First-principles data

Task: estimate the DSH result for Ruddlesden-Popper dibarium stannate (I4/mmm) (shear strain of +4.5% between the [110] and [001] directions) (remark: doubtful: differences from other cells or methods may come from unequal k-meshes, smearings or other settings).
Answer: calculated band gap 5.6 eV

Q: What does OFR2 give for CaCu2Ga (R-3m)?
A: The calculated band gap is 0.0 eV.